r2SCAN gives Sr2CoN2 in I4/mmm a Sr-projected mean phonon frequency of 133 1/cm, a Co-projected mean phonon frequency of 202 1/cm and a N-projected mean phonon frequency of 400 1/cm. HSE06 + spin-orbit coupling predicts that negative charge carriers (e⁻) in As1 Se2 in #12 has a thermoelectric power at 600 K and a carrier density of 1e+18 cm⁻³ of -500 μV/K, a thermoelectric power at 600 K and a carrier density of 1e+19 cm⁻³ of -305 μV/K, a thermoelectric power at 600 K and a carrier density of 1e+20 cm⁻³ of -139 μV/K and a thermoelectric power at 600 K and a carrier density of 1e+21 cm⁻³ of -65 μV/K.